First-principles data

LDA predicts that the neutral nitrogen interstitial in Zr5Sb3P in P6_3/mcm (36-atom supercell) has a DOS within ~0.4 eV of EF of 0.550 states/eV per atom.
r2SCAN gives neutral antisite aluminum on the platinum sublattice in Rh2PtAl in I-4m2 (32-atom supercell) an avg. 1NN radial relaxation around the defect (+ outward, − inward) of -0.033 Å and a maximum atomic displacement in the host lattice of 0.240 Å.
MS1 predicts that chalcopyrite ZnSiSb2 has an effective mass of electrons of 0.16 m0.
EV93 predicts that the (010) facet of K2Ni3S4 in Fddd (5.0 Å slab) has a net magnetic moment μ of 0.22 Bohr magnetons per atom.
HSE12s predicts that the (110) facet of FePd2Zn in P4/mmm (5.9 Å slab) has a WF of 4.38 eV.
r2SCAN+rVV10 gives the (11-20) facet of KMnVF6 in P312 (8.2 Å slab) a maximum atom-resolved spin moment of 4.412 Bohr magnetons.
HSE06 predicts that Sn5CdTe3Se3 in P1 (remark: doubtful: the cells may differ in a second way, such as a distortion that only some of them made, so their differences needn't come from the stated change) has a theoretical bandgap energy of 0.69 eV.
r2SCAN predicts that neutral antisite zinc on the sodium sublattice (site 1 of 2) in Na2ZnGeO4 in Pc (32-atom supercell) has an avg. 1NN radial relaxation around the defect (+ outward, − inward) of -0.222 Å and a maximum atomic displacement in the host lattice of 0.269 Å.
r2SCAN predicts that germanium-site cobalt in chalcopyrite-type zinc germanium phosphide (1/8 substitution) has a total magnetic moment per cell of 1 Bohr magnetons and a maximum atom-resolved spin moment of 1.097 Bohr magnetons.
SevenNet-0 (machine-learned potential) predicts that the (100) facet of RhCo2Pt in I-4m2 (7.4 Å slab) has a surface energy of 2.19 J/m2.
PBEsol predicts that copper-site platinum in Rh4CuZnGa2 in P4/mmm (1/4 substitution) has a DOS within ~0.4 eV of EF of 0.620 states/eV per atom.
AM05 predicts that phosphorus-site sulfur in B4PAs2Sb in Pmm2 (1/8 substitution) has a theoretical widest band gap in the vicinity of the Fermi level of 0.357 eV and a theoretical gap between the highest occupied and lowest unoccupied levels of 0.000 eV.